Calculated properties

According to HSE06, CaHfO3 (calcium hafnate) [No. 148] has a calculated VBM–CBM gap of 6.67 eV.